DFT results

Crystal & Space group & Case & Method & Remark & Reciprocal of the direction-averaged inverse hole effective mass [m0] \\
\hline
rucklidgeite (PbBi2Te4) & R-3m & 2D sheet, 1-layer-thick film & LAK & - & 0.262 \\
HfGeSi4N8 & I-4 & - & PW91 & doubtful & 2.221 \\